Computed values

When iron titanium niobium oxide (FeTi3Nb2O12) (space group Pmna, No. 53) is calculated with r2SCAN+U, the bulk modulus is 185 GPa. We ran strained cells' levels (r2SCAN, without spin-orbit coupling) on pyrite-type MgTe2 (temperature: 600, bands: hse06, carriers: electrons, doping: 19) and found that its electrons' deformation potential is 2.2 eV.